{"compound": "ordered Sr1.5Ca1.5As2N", "space_group": "P-62m", "method": "PBEsol", "volume [Å³/atom]": 24.0}